Simulation summary

Cd8S2O3SeTe2 (Pmm2) was studied in r²SCAN (remark: doubtful: the cell and its end members may not have kept one structure), where its energy of mixing from Cd8S5SeTe2 and Cd8O5SeTe2 in the Pmm2 structure equals 39.77 meV/atom.